First-principles data

With r2SCAN+U, we obtain for GaHfMoO6 in P42nm an electron effective mass of 8.10 electron masses. Calculations on Fr2LiMnO4 in #36 with r2SCAN+U yield an electron effective mass of 4.10 electron masses. With r2SCAN+rVV10, we obtain for F18P2PbXe3 in #12 an electron effective mass of 1.70 electron masses. With r2SCAN+rVV10, we obtain for Rb2Ag2PuSe4 in C2/m an electron effective mass of 6.80 electron masses. Calculations on Li2ZnGeSe4 in Pc with r2SCAN meta-GGA yield an electron effective mass of 0.84 electron masses. Calculations on Au3CsK2 in #123 with r2SCAN meta-GGA yield an electron effective mass of 0.27 electron masses. Calculations on Ni7O24P6Tl4 in #8 with r2SCAN+U yield an electron effective mass of 5.50 electron masses. Calculations on rock salt radium oxide with r2SCAN meta-GGA yield an electron effective mass of 0.50 electron masses. Calculations on BaCl2Hg2O2 in #127 with r2SCAN meta-GGA yield an electron effective mass of 0.41 electron masses. With r2SCAN meta-GGA, we obtain for Al5KS8 in #12 an electron effective mass of 0.83 electron masses. Calculations on FrCdCmSe3 in Cmcm with r2SCAN+rVV10 yield an electron effective mass of 0.30 electron masses. Calculations on elpasolite F6K2LuNa with r2SCAN meta-GGA yield an electron effective mass of 0.56 electron masses. With r2SCAN meta-GGA, we obtain for La3LuBeS7 in P63 an electron effective mass of 1.00 electron masses. With r2SCAN+rVV10, we obtain for Cs3ErLa2Te6 in #12 an electron effective mass of 0.54 electron masses. Calculations on MgO20V8 in #6 with HSE06 hybrid DFT yield an electron effective mass of 3.50 electron masses. Calculations on BaSrAs2 in P-62m with r2SCAN+rVV10 yield an electron effective mass of 0.32 electron masses. Calculations on NaMnFe2(PO4)3 in C2/c with r2SCAN+U yield an electron effective mass of 20.00 electron masses. With r2SCAN+U, we obtain for ClMnO4Tc in #12 an electron effective mass of 8.60 electron masses. With r2SCAN meta-GGA, we obtain for KO8SbV2 in #12 an electron effective mass of 2.70 electron masses. With r2SCAN+rVV10, we obtain for GePuS4Tl in #2 an electron effective mass of 15.00 electron masses. Calculations on F6MgMn in #163 with r2SCAN+U yield an electron effective mass of 47.00 electron masses. With r2SCAN+rVV10, we obtain for Br2CeO2Y in #99 an electron effective mass of 2.50 electron masses. With r2SCAN+U, we obtain for ThUO4 in R-3m an electron effective mass of 5.00 electron masses. With r2SCAN+U, we obtain for olivine lithium iron phosphate an electron effective mass of 38.00 electron masses.